Crystal; Symmetry; Case; Functional; Result
ordered In0.5Ga0.5Se; I222, No. 23; (001)-plane biaxial strain: +1.2%; PET-OMAD-S (machine-learned potential); "strain energy 1.461 meV atom⁻¹; average in-plane stress (σxx + σyy)/2 (tensile > 0) 0.784 GPa"
ordered In0.5Al0.5P; P3m1, No. 156; (11-20)-plane biaxial strain: +2%; GGA-PBEsol; "strain energy 8.255 meV atom⁻¹; average in-plane stress (σxx + σyy)/2 (tensile > 0) 2.890 GPa"
InGaAsSb; Pm, No. 6; -; GGA-PBEsol; V/N 28.4 Å³ per atom
KCuO; I4/mmm; on the lattice of RbCuO; r²SCAN; conduction-band effective mass 0.65 m_0
MnSe2O6; P21/c, No. 14; +3% [001] uniaxial strain, lateral dimensions fixed; r²SCAN; "mean distance to the closest neighbouring atom 1.744 Å; minimum first-shell distance around Se 1.719 Å; distance from selenium to the furthest atom in its first coordination sphere 1.739 Å"
PbHgTe2 (lead mercury telluride); P3m1, No. 156; -; rev-vdW-DF2; heat of formation -0.06 eV/atom
intermetallic IrCuAl2; P4/mmm, No. 123; under 2 GPa pressure; GGA-PBEsol; "lattice parameter a 2.956 Å; lattice parameter c 5.951 Å; density 9.889 g/cm3; mean distance to the closest neighbouring atom 2.557 Å; minimum first-shell distance around Ir 2.584 Å; distance from iridium to the furthest atom in its first coordination sphere 2.584 Å"
MoTaW2N4; P2/m; at 2.5 GPa; LAK; electronic DOS in a window of about ±0.2 eV centered on the Fermi energy 0.443 states/eV per atom